DFT results

OFR2 run on NiAl₅ (P4/mmm) finished: D(E) averaged from about 0.2 eV below to about 0.2 eV above EF = 0.385 states/eV per atom
r2SCAN run on Al₃GaN₃As (Pm) finished: D(E) averaged from about 0.4 eV below to about 0.4 eV above EF = 0.043 states/eV per atom
PET-MAD-S 1.6 (machine-learned potential) run on Pb₃BaS₄ (Cmmm), -1.6% uniaxial strain along [010] finished: cell volume per atom = 28.0 Å3/atom
LDA run on Hg₃PI₃ (Pm) (remark: doubtful: it includes the strain energy of another functional's geometry) finished: ΔEf = -0.37 eV/atom